Computed values

We ran hybrid DFT (HSE06) on substitutional rhodium on the hafnium site in monoclinic HfO2 in P2_1/c (charge +1, spin 1, about C1 symmetry, nucleus: O with 1 Rh at 1.90 Å and 2 Hf at 2.12 Å, 1.9 Å from the atom with the most spin) and found that its ¹⁷O isotropic hyperfine coupling constant is -6.71 MHz, its electron–nuclear dipolar coupling constant T for ¹⁷O (A∥ = A_iso + 2T) is -10.5 MHz, its ¹⁷O quadrupolar coupling constant CQ is -6.76 MHz, its electric field gradient asymmetry parameter is 0.11, its ∫(ρ↑ − ρ↓) dV over the atom's Voronoi cell is 0.099 electrons and its s-orbital spin population in the atom's PAW sphere is 0.002 electrons.

When the complex formed by substitutional fluorine on the oxygen site and a hydrogen interstitial defect in theta-Al2O3 in C2/m (charge -1, spin 1/2, on the O site with 3 Al at a mean 1.83 Å, about C1 symmetry, nucleus: O with 3 Al at 1.76 to 1.79 Å, 1.76 Å from the atom with the most spin) is calculated with r2SCAN on HSE06 geometries (remark: this charge is never the stable one; in a test radical the isotropic part was over 25% off the all-electron value), the ¹⁷O isotropic hyperfine coupling constant is -143 MHz and the electron–nuclear dipolar coupling constant T for ¹⁷O (A∥ = A_iso + 2T) is -10.7 MHz.

We ran DD-PBE0 on HSE06 geometries on the complex formed by substitutional carbon on the oxygen site and substitutional niobium on the zirconium site in baddeleyite (ZrO2) (charge -2, spin 1/2, on the O site with 4 Zr at a mean 2.21 Å, about C1 symmetry, nucleus: O with 3 Zr at 2.13 to 2.17 Å and 1 Nb at 2.33 Å, 2.33 Å from the atom with the most spin) and found that its ¹⁷O isotropic hyperfine coupling constant is -2.94 MHz, its electron–nuclear dipolar coupling constant T for ¹⁷O (A∥ = A_iso + 2T) is -1.91 MHz, its ¹⁷O quadrupolar coupling constant CQ is -0.75 MHz and its ∫(ρ↑ − ρ↓) dV over the atom's Voronoi cell is 0.015 electrons.

When substitutional bismuth on the silicon site in sinoite (Si2N2O) (charge -2, spin 1/2, about C1 symmetry, nucleus: O with 2 Si at 1.64 Å, 2.82 Å from the atom with the most spin) is calculated with DD-PBE0 on HSE06 geometries (remark: this charge is never the stable one), the ¹⁷O isotropic hyperfine coupling constant is -3.92 MHz, the electron–nuclear dipolar coupling constant T for ¹⁷O (A∥ = A_iso + 2T) is -1.38 MHz, the ¹⁷O quadrupolar coupling constant CQ is -5.71 MHz and the ∫(ρ↑ − ρ↓) dV over the atom's Voronoi cell is 0.025 electrons.

We ran PBEsol on HSE06 geometries on the complex formed by substitutional zirconium on the silicon site and a lithium interstitial defect in α-quartz SiO2 in P3_221 (charge 0, spin 1/2, about C2 symmetry, nucleus: O with 2 Si at 1.61 Å, 3.39 Å from the atom with the most spin, mean of 2 alike) and found that its ¹⁷O isotropic hyperfine coupling constant is -28.8 MHz, its electron–nuclear dipolar coupling constant T for ¹⁷O (A∥ = A_iso + 2T) is -0.82 MHz, its ¹⁷O quadrupolar coupling constant CQ is -5.21 MHz and its ∫(ρ↑ − ρ↓) dV over the atom's Voronoi cell is 0.033 electrons.

We ran hybrid DFT (HSE06) on substitutional osmium on the zinc site in zincite (ZnO) (charge +3, spin 1/2, about Cs symmetry, nucleus: O with 3 Zn at 1.97 to 2.00 Å and 1 Os at 2.07 Å, 2.07 Å from the atom with the most spin) and found that its ¹⁷O isotropic hyperfine coupling constant is 2.51 MHz, its electron–nuclear dipolar coupling constant T for ¹⁷O (A∥ = A_iso + 2T) is -2.63 MHz, its ¹⁷O quadrupolar coupling constant CQ is -2.41 MHz, its electric field gradient asymmetry parameter is 0.43, its ∫(ρ↑ − ρ↓) dV over the atom's Voronoi cell is 0.014 electrons and its atomic p spin population ρp (PAW sphere) is 0.001 electrons.

We ran r2SCAN on HSE06 geometries on the complex formed by substitutional carbon on the oxygen site and substitutional strontium on the hafnium site in ordered Hf0.5Zr0.5O2 in Pc (polar orthorhombic phase, Hf and Zr in alternate (001) planes, charge -1, spin 1/2, on the O site with 2 Hf and 1 Zr at a mean 2.11 Å, about C1 symmetry, nucleus: O with 2 Hf at 2.13 to 2.28 Å and 2 Zr at 2.18 to 2.20 Å, 2.62 Å from the atom with the most spin) (remark: in a test radical the isotropic part was over 25% off the all-electron value) and found that its ¹⁷O isotropic hyperfine coupling constant is -15.9 MHz and its electron–nuclear dipolar coupling constant T for ¹⁷O (A∥ = A_iso + 2T) is -4.68 MHz.

When Zr on Mg's site in MgO in Fm-3m (charge +1, spin 1/2, about D4h symmetry, nucleus: O with 5 Mg at 2.06 to 2.14 Å and 1 Zr at 2.18 Å, 2.18 Å from the atom with the most spin, mean of 4 alike) is calculated with PBEsol on HSE06 geometries, the ¹⁷O isotropic hyperfine coupling constant is 1.44 MHz, the electron–nuclear dipolar coupling constant T for ¹⁷O (A∥ = A_iso + 2T) is -7.02 MHz, the ¹⁷O quadrupolar coupling constant CQ is -0.90 MHz and the ∫(ρ↑ − ρ↓) dV over the atom's Voronoi cell is 0.064 electrons.

We ran PBEsol on HSE06 geometries on substitutional tin on the yttrium site in C-type Y2O3 (charge -2, spin 1/2, on the Y site with 6 O at a mean 2.28 Å, about C3 symmetry, nucleus: O with 3 Y at 2.16 to 2.26 Å, 2.84 Å from the atom with the most spin, mean of 3 alike) (remark: this charge is never the stable one) and found that its ¹⁷O isotropic hyperfine coupling constant is -22.7 MHz, its electron–nuclear dipolar coupling constant T for ¹⁷O (A∥ = A_iso + 2T) is -3.75 MHz, its ¹⁷O quadrupolar coupling constant CQ is -1.55 MHz and its ∫(ρ↑ − ρ↓) dV over the atom's Voronoi cell is 0.040 electrons.

When the complex formed by substitutional fluorine on the oxygen site and substitutional phosphorus on the silicon site in tetragonal HfSiO4 in I4_1/amd (charge -1, spin 1/2, about C1 symmetry, nucleus: O with 1 P at 1.78 Å and 2 Hf at 2.04 to 2.08 Å, 1.78 Å from the atom with the most spin) is calculated with r2SCAN on HSE06 geometries (remark: this charge is never the stable one; in a test radical the isotropic part was over 25% off the all-electron value), the ¹⁷O isotropic hyperfine coupling constant is -128 MHz and the electron–nuclear dipolar coupling constant T for ¹⁷O (A∥ = A_iso + 2T) is -19.8 MHz.

We ran PBEsol on HSE06 geometries on Mo on Ti's site in tetragonal SrTiO3 in I4/mcm (charge +1, spin 1/2, about C1 symmetry, nucleus: O with 1 Mo at 1.86 Å, 1 Ti at 2.14 Å and 2 Sr at 2.69 to 2.73 Å, 1.86 Å from the atom with the most spin) (remark: some of the distortion may be the host's own) and found that its ¹⁷O isotropic hyperfine coupling constant is 1.27 MHz, its electron–nuclear dipolar coupling constant T for ¹⁷O (A∥ = A_iso + 2T) is -1.01 MHz, its ¹⁷O quadrupolar coupling constant CQ is 0.68 MHz and its ∫(ρ↑ − ρ↓) dV over the atom's Voronoi cell is -0.009 electrons.

When As on Ge's site next to interstitial H in rutile GeO2 in P42/mnm (charge +1, spin 1/2, about C1 symmetry, nucleus: O with 1 H at 0.99 Å, 2 Ge at 1.95 to 1.98 Å and 1 As at 2.21 Å, 2.21 Å from the atom with the most spin) is calculated with DD-PBE0 on HSE06 geometries (remark: this charge is never the stable one), the ¹⁷O isotropic hyperfine coupling constant is -80.5 MHz, the electron–nuclear dipolar coupling constant T for ¹⁷O (A∥ = A_iso + 2T) is -15.4 MHz, the ¹⁷O quadrupolar coupling constant CQ is 4.40 MHz and the ∫(ρ↑ − ρ↓) dV over the atom's Voronoi cell is 0.089 electrons.

We ran DD-PBE0 on HSE06 geometries on the complex formed by substitutional aluminum on the tin site and substitutional fluorine on the oxygen site in tetragonal rutile SnO2 (charge +1, spin 1/2, about Cs symmetry, nucleus: O with 1 Al at 2.04 Å and 2 Sn at 2.24 Å, with the most spin) and found that its ¹⁷O isotropic hyperfine coupling constant is -53.3 MHz, its electron–nuclear dipolar coupling constant T for ¹⁷O (A∥ = A_iso + 2T) is -128 MHz, its ¹⁷O quadrupolar coupling constant CQ is -12.8 MHz and its ∫(ρ↑ − ρ↓) dV over the atom's Voronoi cell is 0.870 electrons.

When substitutional rhodium on the titanium site in rutile (TiO2) (charge +2, spin 3/2, about C2 symmetry, nucleus: O with 3 Ti at 1.95 to 1.98 Å, 3.53 Å from the atom with the most spin, mean of 4 alike) is calculated with DD-PBE0 on HSE06 geometries (remark: the ground state is unsure), the ¹⁷O isotropic hyperfine coupling constant is -0.99 MHz, the electron–nuclear dipolar coupling constant T for ¹⁷O (A∥ = A_iso + 2T) is -0.72 MHz, the ¹⁷O quadrupolar coupling constant CQ is 1.58 MHz and the ∫(ρ↑ − ρ↓) dV over the atom's Voronoi cell is 0.018 electrons.

We ran PBEsol on HSE06 geometries on a hydrogen interstitial defect in zircon-type ZrSiO4 (charge 0, spin 1/2, about C1 symmetry, nucleus: O with 1 Si at 1.61 Å and 2 Zr at 2.19 Å, 2.19 Å from the atom with the most spin) (remark: this charge is never the stable one) and found that its ¹⁷O isotropic hyperfine coupling constant is 5.43 MHz, its electron–nuclear dipolar coupling constant T for ¹⁷O (A∥ = A_iso + 2T) is -0.93 MHz and its ∫(ρ↑ − ρ↓) dV over the atom's Voronoi cell is 0.032 electrons.

When Ge on In's site next to Mg on In's site in bixbyite In2O3 in Ia-3 (charge +1, spin 1/2, on the In site with 6 O at a mean 2.18 Å and the In site with 6 O at a mean 2.19 Å, about C1 symmetry, nucleus: O with 1 Mg at 2.09 Å and 3 In at 2.21 to 2.23 Å, 2.53 Å from the atom with the most spin) is calculated with hybrid DFT (HSE06) (remark: a lower, rearranged state exists), the ¹⁷O isotropic hyperfine coupling constant is -30.2 MHz, the electron–nuclear dipolar coupling constant T for ¹⁷O (A∥ = A_iso + 2T) is -24.5 MHz, the ¹⁷O quadrupolar coupling constant CQ is -1.82 MHz, the electric field gradient asymmetry parameter is 0.58, the ∫(ρ↑ − ρ↓) dV over the atom's Voronoi cell is 0.145 electrons and the s-orbital spin population in the atom's PAW sphere is 0.005 electrons.

When the complex formed by substitutional aluminum on the lanthanum site and an oxygen self-interstitial in hexagonal La2O3 in P-3m1 (charge +1, spin 1/2, about C1 symmetry, nucleus: O with 1 O at 1.34 Å and 5 La at 2.69 to 3.00 Å, 1.34 Å from the atom with the most spin) is calculated with DD-PBE0 on HSE06 geometries, the ¹⁷O isotropic hyperfine coupling constant is -26.0 MHz, the electron–nuclear dipolar coupling constant T for ¹⁷O (A∥ = A_iso + 2T) is -53.3 MHz, the ¹⁷O quadrupolar coupling constant CQ is -15.2 MHz and the ∫(ρ↑ − ρ↓) dV over the atom's Voronoi cell is 0.294 electrons.